Calculated properties

ZnK4Sb2(11-20) surface (R-3m) (14.8 Å thick layer) was studied in DFT (r2SCAN), where its γ_surf equals 0.28 J/m². Ge4C (C2/m) was studied in DFT (PBEsol), where its DOS near E_F (about ±0.2 eV) equals 0.073 states/eV per atom, its Voigt–Reuss–Hill shear modulus equals 65.48 GPa, its E_VRH equals 158.9 GPa, its Voigt-Reuss-Hill Poisson ratio ν_VRH equals 0.213, its Vickers hardness H_V from an empirical formula equals 9.888 GPa and its speed of sound (longitudinal, polycrystalline) equals 5.663 km/s. Within DFT (r2SCAN), the (100) surface of BaAg2Sn2 (I4/mmm) (9.6 Å film) is found to have a γ_surf of 0.74 J/m². Within DFT (PBEsol), MnTlCl3(001) surface (Pnma) (7.2 Å thick layer) is found to have a calculated electronic band gap of 1.57 eV. Pd2Te3 (R-3m) was studied in r2SCAN-L, where its DOS near E_F (about ±0.2 eV) equals 0.404 states/eV per atom. Within DFT-LDA, GaInBP3(010) surface (Cm) (5.5 Å thick layer) is found to have a CBM depth below vacuum of 5.10 eV. Within DFT (PBEsol), a neutral indium antisite on the aluminum site in AlIn2BSb4 (P1) (32-site supercell) is found to have a DOS near E_F (about ±0.4 eV) of 0.108 states/eV per atom. Zn11Ca (I41/amd) was studied in MACE-MPA-0 (machine-learned potential), where its formation energy per atom equals -0.16 eV per atom. La2Mg5Ca(100) surface (I4/mmm) (12.4 Å thick layer) was studied in DFT (r2SCAN), where its γ_surf equals 0.74 J/m². Within HISS, ReBaF6(11-20) surface (R-3m) (3.7 Å thick layer) is found to have a VBM depth below vacuum of 7.51 eV. Within DFT (PBEsol), Al4CdSb4S(11-20) surface (R3m) (8.7 Å thick layer) is found to have a γ_surf of 0.55 J/m². AlZr2Sc (P4/mmm) was studied in rev-vdW-DF2, where its DOS near E_F (about ±0.4 eV) equals 0.959 states/eV per atom.